First-principles data

gaseous As(tBu)Cl2, name: (tert-butyl)dichloroarsine by ωB97X-D3(BJ) -> net atomic charge of arsenic in the Hirshfeld scheme 0.29 e, q_Hirshfeld(tBu) -0.01 e, q_Hirshfeld per Cl atom -0.14 e
the reaction Mo(C6H6)(CO)3* + O* → Mo(CO)3* + cyclo[CH(O)CHCHCHCHCH]* on Mo(110) by harmonic transition-state theory on rev-vdW-DF2 (remark: this method missed its lab check on barriers; only an estimate, as no saddle converged) -> log10 k_fwd (s⁻¹ per site, unit coverages) at 200 °C -22.1, log10 k_fwd (s⁻¹ per site, unit coverages) at 300 °C -15.9, log10 k_fwd (s⁻¹ per site, unit coverages) at 400 °C -11.6, log10 of the reverse rate constant in s⁻¹ at 300 °C, per site at unit coverages -6.7
fragmentation of a free ZrBr molecule into atomic zirconium and the Br⁻ anion upon electron capture by PBE0-D3(BJ)//ωB97X-D3(BJ) (remark: not checked against measurements; a ground state's spin is unsure; an atom's spin-orbit lowering may be too small) -> 0 K thermochemical threshold energy 1.12 eV
Ir self-diffusion along the coincidence interface of Ir(111) with two sheets of graphene, matched at 13:16 surface cells, rotated by 13.9°, graphene strained by -0.5% and -0.5% by rev-vdW-DF2 (remark: the same calculation in r2SCAN missed its lab check; an idealized interface) -> activation enthalpy of diffusion in the [1̄01] direction, including any defect formation enthalpy 1.84 eV, activation enthalpy of diffusion in the [12̄1] direction, including any defect formation enthalpy 1.84 eV, activation energy in the easiest direction minus the bulk value -2.55 eV
the gas-phase reaction Zr(OMe)4(NHMe2) → Zr(OMe)4 + HNMe2 by a collision-limit estimate on ωB97M-V//PBE0-D3(BJ) (remark: not checked against measurements) -> log₁₀ of the upper-bound high-pressure-limit rate coefficient in s⁻¹ at 200 °C 9.8, log₁₀ of the upper-bound high-pressure-limit rate coefficient in s⁻¹ at 300 °C 11.1, log₁₀ of the upper-bound high-pressure-limit rate coefficient in s⁻¹ at 400 °C 12.0
gas-phase dissociative electron attachment e⁻ + As(iPr)Cl2 → AsCl2 + iPr⁻ by r²SCAN-D4//ωB97X-D3(BJ) (remark: not checked against measurements) -> 0 K thermochemical threshold energy 2.66 eV
metathesis reaction ScCl₃ + SiH₂Cl₂ → ScHCl₂ + SiHCl₃ in the gas phase by r²SCAN-D4//ωB97X-D3(BJ) (remark: not checked against measurements) -> Δ_rH(298 K) 132.8 kJ/mol
Si-Si scission by HF(aq) (Si model cluster: Si(OH)F₂-SiH₃), 3 further explicit waters, etchant at 1 mol/L, associative path by LC-ωPBE-D3(BJ)/SMD//B3LYP-D4 (remark: this method missed its lab check) -> relative Gibbs energy of the post-reaction complex (25 °C, separated reactants as zero) -81.2 kJ/mol
2H-moly disulfide (No. 194), interstitial Fe atom, with the pure elements as reservoirs by r²SCAN+rVV10 with HSE06 band edges (remark: a lower state may be missing; not checked against measurements) -> formation energy ΔE_f with the Fermi level at the center of the bandgap 1.61 eV, stable charge state q at midgap E_F 1 e
Ni adatom on freestanding monolayer 1T-SnS₂ by hybrid DFT (HSE06) (remark: such values missed their lab check) -> transition level ε(+/0) measured from the VBM 1.62 eV, donor ionization energy (+/0) 0.90 eV, defect level ε(+1/0) with respect to the vacuum level -5.82 eV, acceptor ionization energy (0/-) 2.70 eV, transition level ε(0/-) measured down from the CBM -0.17 eV, defect level ε(0/-1) with respect to the vacuum level -4.75 eV
clean Co(0001), reaction Ru(tmm)(CO)3 → Ru(tmm)(CO)2* + CO* (Ru(tmm)(CO)3 = tricarbonyl(trimethylenemethane)ruthenium) at a full inhibitor layer of acetic acid (bound by AcOH → C2H3O2* + ½ H2; 6.8 per nm²), less one molecule per cell,, 1.47 nm² cell by rev-vdW-DF2//r²SCAN+rVV10 (remark: not checked against measurements; a spectator ligand has slipped on or left its metal; other bonds change too; the inhibitors move aside, over an unknown barrier) -> reaction energy before product desorption, relative to the separated reactants 0.85 eV
gas-phase dissociative electron attachment e⁻ + NiCp2 → NiCp⁻ + Cp by PBE0-D3(BJ)//ωB97X-D3(BJ) (remark: not checked against measurements; a ground state's spin is unsure) -> 0 K thermochemical threshold energy 2.73 eV
one bromine atom incorporated on the zirconium sublattice of ZrSi₂ at 4.3 Å below the silicon-terminated (021) face, axes c < a < b, Br relaxes off the site by rev-vdW-DF2 (remark: this method missed its lab check on pure metals; metastable, as a structure with a displaced host atom lies lower; reference state: a host atom moved far off its site) -> solute segregation energy (zero at the corresponding site 4.6 Å deep, negative where this site is more stable) 0.77 eV
single Cl adatom per surface supercell on Al-terminated θ-phase CuAl₂(100), cut with its top layer 1.09 Å above the next (Al) layer, 115 Å² surface cell by DFT (r2SCAN) (remark: the bare face reconstructs in this cell) -> average Al–Cl bond length between deposited atoms and the substrate 2.14 Å
InGaZnO₄ with an amorphous structure, Ga atom (bonded to 4 O; 3.47 Å from the defect) at an O vacancy (charge 0; the missing O was bonded to 2 In and 1 Ga; nearest metals In at 1.9 Å, In at 1.9 Å, Ga at 3.0 Å, In at 3.1 Å and Ga at 3.5 Å) by HSE06 on r²SCAN geometries (remark: such values missed their lab check; a learned potential made the glass) -> NQCC C_Q for Ga-71 16.5 MHz
m-hafnium(IV) oxide, Cu–C defect pair (Cuᵢ–C_O), in its lowest form at each charge by DFT (r2SCAN) (remark: not checked against measurements) -> trace of the relaxation volume tensor for q = -1, E_F at the VBM 14.0 Å³, V_rel (q = -1, E_F = CBM) 13.1 Å³, strain derivative of the defect formation energy, dE_f/dε, for biaxial tension in the (001) plane, q = -1, E_F at the VBM -202 meV/%, dE^f/dε under [100] uniaxial tension, charge state -1, E_F = E_V -130 meV/%
amorphous mixed oxide of indium, gallium and zinc in the atomic proportions 2:1:1, O atom (bonded to 1 In, 1 Ga and 1 Zn; 3.43 Å from the defect) at interstitial H (charge -1; as H on metal; nearest metals In at 1.7 Å, In at 2.1 Å, Zn at 2.5 Å, In at 3.2 Å and In at 3.4 Å) by DFT (r2SCAN) (remark: such values missed their lab check; a learned potential made the glass; usually not the lowest form at this charge; includes a lasting rearrangement of the glass; the sign means little, as η is near 1) -> ¹⁷O quadrupolar coupling constant C_Q 4.03 MHz, electric-field-gradient (EFG) asymmetry η 0.96
MoSi₂ (moly disilicide) (No. 139), vacancy-assisted Cu migration, on Si's site, paired with a vacancy of Si by optB86b-vdW on r²SCAN geometries (remark: the same calculation in r2SCAN missed its lab check; may not be converged with the cell's size; a lower, disordered structure isn't counted) -> diffusion activation energy at constant vacancy concentration 0.96 eV
Si (elemental silicon), Zn–Sb defect pair (Zn_Si–Sb_Si), charge 0, spin 1/2, about Cs symmetry, nucleus: Sb with 3 Si at 2.54 Å and 1 Zn at 2.57 Å, part of the defect, 3.91 Å from the atom with the most spin by DD-PBE0 on HSE06 geometries (remark: probably depends on the cell's size) -> ¹²¹Sb quadrupolar coupling constant C_Q 284 MHz, integrated spin magnetization in the atom's Voronoi volume 0.005 electrons
dissociation of adsorbed CHCHCHCHCHO into adsorbed CHCHCHCHCO and H on Rh(111) by RPBE//rev-vdW-DF2 (remark: not checked against measurements) -> ΔE_rxn (species adsorbed separately) -0.46 eV
Ge-Ge bond oxidation by HO₂⁻ in water (Ge cluster model GeH₂(GeH₃)-GeH₃), 3 further explicit waters, etchant at 1 mol/L, one-step oxidation by ωB97M-V/SMD//B3LYP-D4 (remark: this method missed its lab check; probably too high, as this functional overestimates saddles with a long O-O bond; ωB97M-V's barriers for Ge and SiGe are far above those from measured etch rates) -> largest free energy barrier at 25 °C measured from the reactants or any preceding minimum 120.7 kJ/mol, log10 k (Eyring, per bond, k in s⁻¹, 25 °C, 1 M etchant) -8.4, per-bond log_10(k_TST/L mol⁻¹ s⁻¹) at 25 °C in the dilute limit -8.4
amorphous mixed oxide of indium, gallium and zinc in the atomic proportions 1:3:2, metal with a share of the trapped electrons at interstitial H (charge -1; with two electrons trapped on metals) by LAK on r²SCAN geometries (remark: such values missed their lab check, which had only other elements; a learned potential made the glass; some sites may ionize in a larger cell; some sites include a lasting rearrangement of the glass; most sites are probably less stable than at charge +1) -> ¹¹⁵In C_Q magnitude (mean of 14 In sites) 326 MHz, ¹¹⁵In nuclear quadrupole coupling constant C_Q (absolute value, minimum over 14 indium sites) 202 MHz, maximum magnitude of the ¹¹⁵In quadrupolar coupling constant C_Q over 14 In sites 517 MHz, 1σ scatter of absolute ¹¹⁵In C_Q values over 14 sites occupied by In 101 MHz, average magnitude of C_Q = e²qQ/h for ¹¹⁵In over the 5 sites with In–O coordination number 3 296 MHz, average magnitude of C_Q = e²qQ/h for ¹¹⁵In over the 6 sites with In–O coordination number 4 363 MHz
ruthenium (0001) surface with adsorbed N(CH₃)₃, 1.02 nm² cell by rev-vdW-DF2 (remark: at best metastable in rev-vdW-DF2) -> average chemisorption or physisorption energy per adsorbate at 3.9 per nm², negative if bound -0.67 eV
alpha-titanium, Ga–vacancy pair (Vac_Ti–Ga_Ti), in the lowest form on its migration path by DFT (r2SCAN) (remark: a rival form or path lies close; the same calculation in PBEsol missed its lab check) -> defect relaxation volume -9.4 Å³